Computed values

formula & system & theory & remark & result \\
\hline
w-Ga$_{0.75}$Sc$_{0.25}$N:Al with Al at 8.33% of cation sites & zero pressure, one Ga$_{32}$Sc$_{12}$Al$_4$N$_{48}$ SQS & r²SCAN & not checked against measurements & static dielectric constant perpendicular to c at fixed strain 10.30; static dielectric constant parallel to c at constant strain, ε$_∥$^S 12.50 \\
hydrogen substituting for oxygen (H_O) in a-InGaZnO$_4$ at a low density of 5.24 g/cm³ & site-averaged (5 sites) with 2 Ga + 1 Zn in the surrounding shell & HSE & a learned potential made the glass; not checked against measurements & easiest single-hop barrier for conversion of metal-bound hydrogen to hydroxyl, charge state +1 1.53 eV \\